Mn2Pd6B in #123
functional: DFT (r2SCAN)
net moment: 1.03 μB/atom

YMn4Sn in #216
functional: DFT (r2SCAN)
net moment: 0.00 μB/atom

Ba2Sb in #139
functional: r²SCAN+rVV10
energy of formation: -1.06 eV/atom

K5CdP2I in #194
functional: DFT (r2SCAN)
net moment: 0.00 μB/atom

BiInO4 in #13
functional: DFT (r2SCAN)
net moment: 0.00 μB/atom

CaScTe2 in P63/mmc
functional: r²SCAN+rVV10
bulk modulus: 51 GPa

PtInS4 in #166
functional: r²SCAN+rVV10
net moment: 0.00 μB/atom

Li3LaAs2 in #164, (01-12) surface plane
functional: DFT (r2SCAN)
surface energy: 0.71 J/m2

RhVS3 in #161
functional: r²SCAN+rVV10
net moment: 0.40 μB/atom

Mn4Fe in #87
functional: DFT (r2SCAN)
bulk modulus: 99 GPa

Ta2MoC2 in #129
functional: DFT (r2SCAN)
energy of formation: -0.56 eV/atom

Ga2SiO5 in #62
functional: r²SCAN+rVV10
volume: 11.2 Å³/atom

CuIn2GeO6 in #61
functional: DFT (r2SCAN)
largest atomic moment: 0.65 μB
magnetisation: 0.00 T
lead of parallel spins over the best other order: -5 meV per magnetic atom

Sc4MnRh6Si6 in Im-3m
functional: DFT (r2SCAN)
net moment: 0.00 μB/atom

Li15Mn4O(PO4)3P4 in #111
functional: hybrid DFT (HSE06)
calculated band gap: 1.93 eV

Y2Mn3Ge in #166
functional: DFT (r2SCAN)
energy of formation: -0.31 eV/atom